Computed values

a three-step thermal ALD process for TiSi₂ with a Ti(C₆H₆)₂ dose, a SiCl₄ dose and a H₂ dose, in that order, on Si/Ti-terminated C54-TiSi₂(131) (cell axes a < b < c) (doses: 10 Pa for 2 s then 100 Pa for 10 s then 100 Pa for 10 s, with 5 s purges) was studied in a mean-field microkinetic model on RPBE//rev-vdW-DF2 (worse than guessing on published processes) (remark: this model missed its lab check; the model has no sink for the precursor's carbon, so any that stays limits growth; no growth of TiSi2; that may be false, as this functional puts deposition too far uphill), where its net growth per cycle (GPC) of Si at 400 °C equals 0.00 atoms/nm² and its net growth per cycle (GPC) of Ti at 400 °C equals 0.00 atoms/nm².

Within r2SCAN+rVV10, Pca2₁ HfO₂ with 6.25% Y on cation sites, compensated by vacancies on 1.56% of O sites (uniform switching through the tetragonal structure, (111) film, ε_biax = +1%, one quasirandom Hf₃₀Y₂O₆₃ cell) (remark: this method missed its lab check; the tetragonal structure is distorted; real films switch at far lower fields) is found to have an Ec (intrinsic, max. path slope, forward) of 14.4 MV/cm and an intrinsic coercive field from the maximum slope of the switching path, backward of 12.4 MV/cm.

Li on the Al site neighboring Hf on the Al site in wurtzite aluminum nitride (charge 0, spin 1/2, about C1 symmetry, nucleus: N with 4 Al at 1.88 to 1.90 Å, 2.91 Å from the atom with the most spin) was studied in DD-PBE0 on HSE06 geometries (remark: the sign means little, as η is near 1), where its ¹⁴N nuclear quadrupole coupling constant equals 0.11 MHz.

Within DD-RSH-CAM, interstitial Ar in zinc-blende GaSb [F-43m] (remark: a lower state may be missing; this method missed its lab check) is found to have an only thermodynamically stable charge state of 0.00 e.

The etch step (*N)SiF3 + HCl(g) → *NH + SiClF3(g) (HCl breaking the last Si-N back bond; once the site has reacted with 2 HF) on β-Si3N4(0001) with 6.0 OH and 6.0 NH per nm² (1.50 nm² cell) was studied in RPBE//r2SCAN+rVV10 (remark: not checked against measurements; a proton is already shared or passed in the adsorbed state; other bonds change too; the reference surface relaxed to a lower form; the surface is metastable, as it has a lower form), where its adsorption energy of the pre-reaction complex (negative if exothermic) equals -0.19 eV.

polar orthorhombic (Pca21) HfO2 with Be on 3.12% of the cation sites and compensating vacancies on 1.56% of the O sites ((111) film at -2% biaxial strain, one quasi-random Hf31BeO63 cell, single domain, axis 1 the long one and 3 along the polarization as counted from fluorite) was studied in DFT (LDA) (remark: not checked against measurements), where its piezoelectric coefficient e33 equals -2.07 C/m², its piezoelectric coefficient e31 equals -0.98 C/m², its piezoelectric coefficient e32 equals -1.43 C/m², its piezoelectric coefficient e15 equals -0.04 C/m² and its piezoelectric coefficient e24 equals 0.66 C/m².

Within DFT-PBEsol, the band of the Si-I stretch of I bonded to Si (mixed with the skeletal bend at SiH2 bonded to I and O; one mode per cell) at the reacting site before the step O-SiH2I* + H2O → O-SiH2(OH)* + HI (earlier: SiH2I2 binds at O-H and loses I as HI) on α-cristobalite SiO2(101) with 4.9 single silanols per nm² (1.6 nm² cell) (remark: not checked against measurements; less sure, as it couples to atoms that were held) is found to have an integrated IR absorption intensity per cell, polarised along the surface normal of 3.3 km/mol.

An O atom (bonded to 1 In and 3 Zn; 2.40 Å from the defect) at an O vacancy (charge +2; the missing O was bonded to 1 In and 2 Zn; nearest metals In at 2.1 Å, Zn at 2.3 Å, Zn at 2.4 Å, Zn at 3.1 Å and Zn at 3.1 Å) in amorphous In-Zn oxide (In:Zn = 1:5) was studied in HSE06 on r2SCAN geometries (remark: such values missed their lab check; a learned potential made the glass), where its C_Q(¹⁷O) equals -3.26 MHz.